DFT results

Sr2IrH5 [I4mm], +1.2% uniaxial strain along [001]
functional: mBEEF
mean atomic volume: 14.3 Å³/atom